Simulation summary

compound  functional  result
FeAl3Si2(100) (Pbcn)/CdZnTe2(112) (P-4m2) [zincblende (110)]  r²SCAN+rVV10  minimum atom–atom distance between film and substrate 2.42 Å; interface dipole barrier 0.366 eV
Pb2ZrTiO6(110) (I4mm) [perovskite (100)]/AgLaOS(001) (P4/nmm) heterointerface  r²SCAN+rVV10 with HSE06 band edges  ΔEv (Pb2ZrTiO6 relative to AgLaOS) -0.643 eV